DFT results

Task: estimate the CCSD(T)//ωB97X-D3(BJ) result for the gas-phase dissociative electron attachment e⁻ + Y(SiH3)Cl2 → YCl2⁻ + SiH3 (remark: not checked against measurements).
Answer: thermochemical threshold energy at 0 K 0.83 eV

Q: What does rev-vdW-DF2//r2SCAN+rVV10 give for the reaction Co* + TMEDA(g) → Co(TMEDA)* (TMEDA = tetramethylethylenediamine) at the added Co atom (originally bonded to 4 Cl) on CoCl2(10-14) plus one CoCl2 unit (1.49 nm² supercell) (remark: not checked against measurements)?
A: The reaction energy of the ligand's uptake is -2.35 eV.

Task: estimate the r2SCAN-D4//ωB97X-D3(BJ) result for the gas-phase electron-impact dissociative ionization Mo(CO)5 + e⁻ → CO⁺ + Mo(CO)4 + 2e⁻ (remark: not checked against measurements).
Answer: thermochemical threshold energy at 0 K 15.55 eV

Q: What does HSE06 ΔSCF on r2SCAN+rVV10 geometries give for a Mo atom (bonded to 2 O and 2 Cl) of intact adsorbed MoO2Cl2 on silicon (100) surface in the 2×1 reconstruction with one fluorine atom bonded to each dimer atom (adsorbed at an areal density of 0.85/nm²) (remark: not checked against measurements; a bond of the surface opens; less sure, as electrons probably drifted into a level that the hole pulls down; less sure for a transition metal in a compound)?
A: The core-level Mo 3d5/2 binding-energy shift (relative to Mo bonded to 2 O and 2 Cl in gaseous MoO2Cl2) is -2.48 eV.